First-principles data

- cubic diamond (carbon), substitutional scandium atom (ScC), in the q = -1 charge state: r²SCAN distance of the scandium atom from its nominal lattice position 0.00 Å